Task: estimate the r²SCAN+D3(BJ) result for C6N4 (Pm-3m).
Answer: calculated density 3.284 g/cm³, mean nearest-neighbor separation 1.426 Å, lattice constant a 5.060 Å and min. NN distance for C 1.426 Å

Task: estimate the rev-vdW-DF2 result for chromium sulfide chloride (CrSCl) (Pmmn) (-0.5% biaxial strain in the (001) plane).
Answer: average in-plane normal stress (+ tensile, − compressive) -0.754 GPa